| Crystal | Space group | Case | Functional | Remark | Result |
|---|---|---|---|---|---|
| amorphous Ga-Zn mixed oxide with a molar Ga-to-Zn ratio of 1:1 | - | O atom (of a hydroxyl; neighbours Ga at 1.89 Å (which has 4 O), Ga at 1.92 Å (4 O); H at 0.982 Å; 0.98 Å from the defect) at interstitial H (charge +1; as a hydroxyl; nearest metals Ga at 2.4 Å, Ga at 2.5 Å, Ga at 2.6 Å, Zn at 2.9 Å and Zn at 3.1 Å) | r2SCAN ΔSCF | a learned potential made the glass; includes a lasting rearrangement of the glass; without the cell's charged background, about 0.2 eV higher per unit of positive charge | core-level O 1s binding-energy shift (relative to its element's mean in the defect-free film) 1.88 eV |
| MoSi$_{2}$ | I4/mmm | one B atom captured by the Mo monovacancy, B next to 4 Si and 3 Mo, including the vacancy's formation, B taken from B2H6 with release of H2, removed Mo referred to the pure element | RPBE on rescaled r2SCAN geometries | not checked against measurements; vacancy energies converge slowly with the cell's size in this crystal | solution energy (without zero-point energy) 5.15 eV; solution energy (with zero-point energy from r2SCAN) 4.84 eV |
| single Zr adatom at a type-A step edge (square microfacet) of Cu(111) | - | - | RPBE | the adatom is metastable, as it's lower once it enters or rearranges the surface | energy at the step's foot relative to the terrace -0.974 eV |
| amorphous In-Zn mixed oxide with a molar In-to-Zn ratio of 2:1 | - | O atom (neighbours Zn at 2.04 Å (which has 4 O), In at 2.07 Å (5 O), In at 2.11 Å (5 O), Zn at 2.15 Å (4 O); 3.03 Å from the defect) at interstitial H (charge -1; as H on metal; nearest metals Zn at 1.6 Å, Zn at 2.4 Å, In at 2.7 Å, In at 3.3 Å and In at 3.4 Å) | r2SCAN | not checked against measurements; a learned potential made the glass; usually not the lowest form at this charge; without the cell's charged background, about 0.2 eV higher per unit of positive charge; with the core hole its sign may differ | initial-state O 1s binding-energy shift (relative to its element's mean in the defect-free film) 0.35 eV; initial-state O 1s binding-energy shift (relative to the same atom without the defect) -0.38 eV |
| bare, unpassivated amorphous Al$_{2}$O$_{3}$ | - | C atom (in C2H5; bonded to 2 H and C, and to Al of the surface) of reacted ZnEt2 (split into C2H5Zn (on O) and C2H5 (on Al)), coverage 0.90 per nm² | PBEsol ΔSCF on r2SCAN+rVV10 geometries | not checked against measurements; one small patch, and a learned potential made the glass; other products may be lower | core-level C 1s binding-energy shift (relative to C bonded to 2 H, C and Zn in gaseous ZnEt2) -0.56 eV |
| amorphous In-Ga-Zn oxide (In:Ga:Zn = 2:1:3) | - | Zn atom (bonded to 4 O; 3.13 Å from the defect) at an O vacancy holding two H (charge 0; as two H on metals; the missing O was bonded to 3 In and 1 Zn; nearest metals In at 2.0 Å, In at 2.1 Å, Zn at 2.5 Å, In at 2.6 Å and Zn at 3.2 Å) | LAK on r2SCAN geometries | such values missed their lab check; a learned potential made the glass | quadrupole coupling C_Q of ⁶⁷Zn -13.9 MHz |
| BN | F$\bar{4}$3m | Ni at the B position, charge 0, spin 3/2, about Td symmetry, nucleus: Ni with 4 N at 1.79 Å, part of the defect and with the most spin | PBEsol on HSE06 geometries | - | net spin on the atom (in its Voronoi cell) 1.564 electrons |
| the reaction MoCp(CO)2(NO)* → Mo(CO)2(NO)* + (Cp)* on Mo(110) precovered with 11.4 O per nm² | - | 1.75 nm² cell | harmonic transition-state theory on r2SCAN+rVV10//rev-vdW-DF2 | the same calculation in rev-vdW-DF2 missed its lab check on clean surfaces' barriers; the layer has a lower arrangement that the search missed; the layer rearranges into a higher form than its reference, and a lower one may exist; may be too fast, as any rise to the separated fragments isn't counted | log10 of the reaction probability per collision from the gas (300 °C, if the layer doesn't block it) -7.4 |
| the gas-phase ion-pair formation e⁻ + Co(acac)(CO) → Co(CO)⁺ + acac⁻ + e⁻ | - | acac: acetylacetonato | PBE0-D3(BJ)//ωB97X-D3(BJ) | not checked against measurements | thermochemical threshold energy at 0 K 8.64 eV |
| clean silicon (111)-2×2 with adatoms | - | band of the rock of SiH3 bonded to Si (4 modes per cell) at the reacting site after the step Si2H6(g) → SiH3* + SiH3* (at an adatom and the nearest rest atom (bare Si and bare Si)), 1.5 nm² cell | r2SCAN+rVV10 | not checked against measurements; the product may have lower forms | infrared intensity (per cell, field normal to the surface) 0.0 km/mol |
| hydroxylated (101) surface of α-cristobalite SiO$_{2}$, 4.9 OH nm⁻², all single silanols | - | reaction O-Ni(EtCp)* + H2O → O-Ni(OH)* + EtCpH (co-reactant's ligand exchange; following O-H* + Ni(EtCp)2 → O-Ni(EtCp)* + EtCpH; the grafted Ni is bonded to one O and one OH of the surface), 1.63 nm² cell | HSE06-D3(BJ)//r2SCAN+rVV10 | r2SCAN+rVV10 missed its lab check on barriers; a lower path may exist | activation barrier (from the adsorbed state) 1.22 eV; transition-state energy (relative to the separated reactants) 0.43 eV; reverse barrier (from the adsorbed products) 0.38 eV; overall barrier (largest rise from any state to a later one, desorption included) 1.62 eV |
| H at an interstitial site in amorphous In-Ga-Zn oxide (In:Ga:Zn = 5:1:6 at. ratio) | - | 162-atom sample no. 6, Fermi level at the conduction band minimum, against ½H2 | HSE06 (relaxed in HSE06) | a learned potential made the glass; not checked against measurements | formation energy at the most stable site (charge +1) -1.01 eV |